Computed values

DFT-r2SCAN predicts that As substituting for Si at the Σ3 (112)[1-10] symmetric tilt grain boundary in diamond-cubic Si (substituting on the most compressed Si site, charge +1, one solute atom per 1.45 nm²) (remark: not checked against measurements; no finite-size charge correction) has a segregation energy from a substitutional site in bulk Si (negative if bound) of -0.18 eV.